Computed values

When a surface Hf atom (bonded to 5 O, and to O of the adsorbate; 2.4 Å below the adsorbate-free surface's top heavy atom) beside intact adsorbed CF3COOH on HfO2 (amorphous, 6.7 surface OH per nm²) (θ = 0.84 nm⁻²) is calculated with HSE06 ΔSCF on r2SCAN+rVV10 geometries (remark: its lab check passed, but had no case like this; one small patch, and a learned potential made the glass; its calibration, in a metal, may not carry over; at best metastable, as a reacted form is lower; a bond of the surface opens; less sure for a transition metal in a compound), the Hf 4f7/2 XPS binding energy referred to the vacuum level of the surface before adsorption and calibrated to a single measured peak is 20.81 eV.